monoclinic sodium cadmium indium sulfide NaCdInS₃ in Cm, monoclinic; HSE; calculated energy gap 2.39 eV
BaSrAg4Pd2 in C2/m, 2 + 2 superlattice; r²SCAN; volume per atom 23.2 Å³ per atom
cubic intermetallic TaCo₂ in Fd3̄m, cubic; GGA-PBEsol; electronic density of states near the Fermi level (within about 0.4 eV) 1.395 states/eV per atom; spin polarization P close to the Fermi level -10.90 %; maximum site-projected spin moment 0.319 μ_B
monoclinic tantalum niobium sulfide TaNbS in P2₁/m, monoclinic, superlattice with a 2 + 2 repeat; rVV10; bulk modulus 83 GPa